{"compound": "tetragonal SrMnRhGe2 (001) surface", "space_group": "I-4m2", "system": "terminated by a half-occupied layer of Sr, with Ge beneath", "method": "DFT-r2SCAN", "E_vac − EF [eV]": 2.19}